{"compound": "ZrPtSi", "space_group": "Pnma", "system": "(001) surface, 3.8 Å film", "method": "DFT (PBEsol)", "calculated bandgap energy [eV]": 0.00}